First-principles data

Cu2TiSnO6 (space group Pmm2); HSEsol (remark: not the ground state); theoretical band gap: 2.93 eV
AsAt3 (space group R-3), at 6 GPa; B1WC; theoretical band gap: 1.83 eV